Formula  Space group  System  Method  Remark  Result
PtRbCsI6  F-43m, no. 216  -2.4% biaxial strain in the (111) plane  AM05  doubtful: the gap is so narrow that the bands may be inverted  hole eff. mass (directional harmonic avg.) 0.825 m₀
TaAlN2O  C2/m, no. 12  +2.4% biaxial strain in the (001) plane  PBEsol  -  hole eff. mass (directional harmonic avg.) 0.831 m₀; E_strained − E_unstrained 18.21 meV per atom; average in-plane stress (σ_xx + σ_yy)/2 (tensile > 0) 10.22 GPa
AlIn7P7As  Pm, no. 6  +1.5% biaxial strain in the (001) plane  PBEsol  -  hole eff. mass (directional harmonic avg.) 0.129 m₀; E_strained − E_unstrained 4.756 meV per atom; average in-plane stress (σ_xx + σ_yy)/2 (tensile > 0) 2.011 GPa
Pb2STe  Pmm2  +1.5% biaxial strain in the (100) plane  GLLB-SC  -  hole eff. mass (directional harmonic avg.) 0.162 m₀
ZnCdS2  P3m1, no. 156  -0.5% biaxial strain in the (0001) plane  mBJ  -  hole eff. mass (directional harmonic avg.) 0.745 m₀
ScAlO3  R32  +1.5% biaxial strain in the (11-20) plane, other dimensions held  PBEsol  doubtful  hole eff. mass (directional harmonic avg.) 1.817 m₀
MgCsBr3  P6_3/mmc, no. 194  on the lattice of CsCdBr3  PBEsol  -  hole eff. mass (directional harmonic avg.) 1.415 m₀
CdSrF4  R-3m, no. 166  -  GLLB-SC  doubtful  hole eff. mass (directional harmonic avg.) 7.843 m₀